Pt<sub>2</sub>B (space group No. 194), +2.25% biaxial strain in the (0001) plane by PBEsol+SOC → density of states within about 0.2 eV of the Fermi level 0.560 states/eV per atom